Simulation summary

crystal & space group & case & theory & result \\
\hline
ordered Sn$_{0.2}$Si$_{0.8}$C & I$\bar{4}$m2 & +1.5% equibiaxial strain in (001) & PBE0 & calculated band gap 2.76 eV \\
CuO$_4$Pb$_2$Zn & P4/mmm & - & rev-vdW-DF2 & electronic density of states near the Fermi level (within about 0.2 eV) 0.104 states/eV per atom \\